First-principles data

Calculations on a Ta substitutional on Ba in rhombohedral BaBiO<sub>3</sub> (site fraction 1/8) with rev-vdW-DF2 (remark: doubtful: it includes the strain energy of another functional's geometry) yield a substitution energy E<sub>sub</sub> of -1.48 eV.